Calculated properties

Task: estimate the BEEF-vdW result for a slab cut parallel to the (10-10) plane of Nb2Co3Sn (thickness: approx. 9 Å, indexing: ordered cell).
Answer: density of states within about 0.2 eV of the Fermi energy 1.299 states/eV per atom

Task: estimate the r2SCAN result for a (100)-oriented monoclinic V2O3 surface [C2/m] (14.9 Å thin film).
Answer: density of states within about 0.2 eV of the Fermi energy 0.512 states/eV per atom

Task: estimate the MS1 result for a (100)-oriented tetragonal SrPdP surface [I4_1md] (8.4 Å thin film).
Answer: density of states within about 0.2 eV of the Fermi energy 0.623 states/eV per atom

Q: What does r2SCAN give for trigonal SrLaZn2Si2 [P-3m1]?
A: The density of states within about 0.2 eV of the Fermi energy is 0.368 states/eV per atom.